Calculated properties

## tetragonal intermetallic Hf₂MoRu (P4/mmm)
PET-OMat-S (machine-learned potential) results
lowest zone-center optical phonon frequency (negative if imaginary): 86.88 cm⁻¹

## tetragonal intermetallic W₅RuPt₄ (P4/mmm)
PET-OMAD-S (machine-learned potential) results
lowest zone-center optical phonon frequency (negative if imaginary): 47.22 cm⁻¹

## orthorhombic zirconium titanium nitride Zr₂TiN (Immm)
PBEsol results
lowest zone-center optical phonon frequency (negative if imaginary): 169.8 cm⁻¹

## tetragonal intermetallic Pt₂CuAl (I4/mmm)
PBEsol results
lowest zone-center optical phonon frequency (negative if imaginary): 95.72 cm⁻¹

## orthorhombic intermetallic TiMo₁₁ (Cmmm)
EAM (force field) results
lowest zone-center optical phonon frequency (negative if imaginary): 137.5 cm⁻¹

## La2RuCo3 (P63/mmc)
PBEsol results
lowest zone-center optical phonon frequency (negative if imaginary): 57.70 cm⁻¹

## Mg2CdSe2Te (Cmc21)
PBEsol results
lowest zone-center optical phonon frequency (negative if imaginary): 37.47 cm⁻¹

## hexagonal tantalum cobalt silicide TaCo₆Si₆ (P6/mmm)
PBEsol results
lowest zone-center optical phonon frequency (negative if imaginary): -51.34 cm⁻¹